Ge on Si's site next to N on O's site in α-quartz SiO2 in P3221 (charge -1) was studied in r²SCAN (remark: such values missed their lab check), where its initial-state chemical shift of the silicon 2p binding energy for one atom 3.7 Å from the centre of the defect, referenced to the perfect lattice equals -0.74 eV and its initial-state chemical shift of the oxygen 1s binding energy for one atom 3.8 Å from the centre of the defect, referenced to the perfect lattice equals -0.75 eV.